compound & space group & case & theory & remark & result \\
\hline
W & Im$\bar{3}$m & ordered alloy with nickel at a site fraction x = 1/16 on the tungsten sublattice, W$_{15}$Ni cell in Pm-3m, no net charge, uniaxial-stress tension in [100], other stress components zero & PBEsol & not checked against measurements; earlier instabilities weren't tested & ideal tensile strength (first maximum of the true stress) 23.6 GPa; ε$_{eng}$ at peak tensile stress 12.5 %; relative change in ideal tensile strength (ITS) compared with the undoped material -20.8 % \\
SiC & F$\bar{4}$3m & stretched along [211], otherwise unconstrained & HSE06 on r2SCAN geometries & the same calculation in r2SCAN missed its lab check & estimated ideal tensile strength σ$_{ideal}$ at the r2SCAN peak-stress strain 53.9 GPa \\
substitutionally Ag-doped Σ5 (310)[001] symmetric tilt GB in fcc Cu & - & GB coverage: 1 Ag/(0.20 nm²), loading: tension along the GB normal, T: 0 K, lateral lattice: fixed, bicrystal: 40 sites, min. width: 3.6 Å, GB spacing: 12 Å & RPBE & not checked against measurements; usually a few % past an instability & highest normal stress reached in ideal tensile deformation 12.6 GPa \\
TiO$_{2}$ & I4$_{1}$/amd & anatase, [100] tension, other stress components zero & PBEsol & the same calculation in r2SCAN missed its lab check; in r2SCAN an instability sets in before the peak & ideal tensile strength (first maximum of the true stress) 25.2 GPa \\
NbAl3 & I4/mmm & D022 structure, under a constant hydrostatic pressure of 4 GPa, in tension along [001], other stresses relaxed, stress and strain counted from the hydrostatic state & r2SCAN & not checked against measurements; in r2SCAN an instability sets in before the peak & ideal tensile strength (first maximum of the true stress) 37.1 GPa; ε$_{eng}$ at peak tensile stress 25 % \\